Simulation summary

GGA-PBEsol gives tetragonal AlInN₂ [I4̄2d] an a-axis lattice constant of 4.695 Å, a unit cell dimension c of 9.201 Å, a crystallographic density D_x of 5.561 g cm⁻³, an average nearest-neighbor distance ⟨d_NN⟩ of 1.964 Å and a shortest interatomic contact of 1.901 Å.
r²SCAN predicts that orthorhombic Ga₄P₂AsSb [Amm2] has an a-axis lattice constant of 4.010 Å, a b-axis length of 8.032 Å and a unit cell dimension c of 11.37 Å.